We ran GGA-PBEsol on Sr2ZrSnO6 in I4/m (+1.5% biaxial strain in the (100) plane, other dimensions held) (remark: doubtful) and found that its direction-averaged hole mass m_h (harmonic mean) is 2.342 m_e and its E_strain is 6.662 meV per atom.
We ran HSE06@PBE on Ge3N4 in P31c and found that its calculated smallest valence-to-conduction band gap at the same k-point is 3.732 eV.
When Ga3InSb4 in R3m is calculated with DFT-LDA, the theoretical density is 5.752 g/cm^3, the mean nearest-neighbor separation is 2.642 Å, the unit-cell edge length a is 4.355 Å, the c is 42.77 Å and the average distance from the In site to its 4 nearest neighbors is 2.746 Å.
We ran GGA-PBEsol on Al1 Ga2 N3 in Cm, monoclinic (+3% uniaxial strain parallel to [100]) and found that its direction-averaged hole mass m_h (harmonic mean) is 0.539 m_e, its E_strain is 8.507 meV per atom and its applied uniaxial stress (σ > 0 for tension) is 8.302 GPa.
When Ni1 Ru1 Si4 in P4/mmm, tetragonal is calculated with DFT-LDA, the lowest ω_opt(Γ) (< 0 if imaginary) is 132.1 1/cm.
When Ag2 As1 Sb1 Sr2 in P6̄m2, hexagonal is calculated with PET-MAD-S 1.6 (machine-learned potential) (remark: without LO-TO splitting), the top zone-centre optical mode is 177 1/cm.
When Ga1 In2 N4 Sc1 in Cm, monoclinic (using the AlIn₂GaN₄ cell parameters) is calculated with GGA-PBE, the mean nearest-neighbor separation is 2.005 Å and the average distance from the Sc site to its 4 nearest neighbors is 2.050 Å.
When Cu1 Se2 Zn1 in Pmc2₁, orthorhombic is calculated with GGA-PBE, the mean atomic volume is 22.2 Å³/atom.
When ordered W₀.₂₅Mo₀.₇₅S₂ in P6̄m2, hexagonal (-2.4% biaxial (0001) strain at constant perpendicular cell length) is calculated with rVV10, the E_strain is 18.70 meV per atom and the mean in-plane stress σ_∥ (positive = tensile) is -7.063 GPa.
We ran PBE+D3(BJ) on As2 Ga3 In3 Sb4 in Cm, monoclinic and found that its mean atomic volume is 30.1 Å³/atom.
We ran GGA-PBEsol on a 2D form of Al1 Ga2 Sb3 Te9 and found that its formation enthalpy is -0.14 eV/atom.
When a 2D form of germanium monoselenide (both in-plane lattice constants changed by +2%) is calculated with DFT-LDA, the E_vac − E_CBM is 3.75 eV.